Calculated properties

Formula  Space group  Theory  Result
CeTcIrSi₂  I-4m2  DFT-r2SCAN  intensity reflection coefficient at 450 nm 45 %; intensity reflection coefficient at 550 nm 50 %; intensity reflection coefficient at 633 nm 46 %; intensity reflection coefficient at 650 nm 46 %
NaAcSe₂  I4₁/amd  r2SCAN+rVV10  convex hull distance ΔE_hull 0.0 meV/atom; cohesion energy 4.59 eV per atom; calculated density 5.60 g cm⁻³; formation energy with SOC -1.997 eV per atom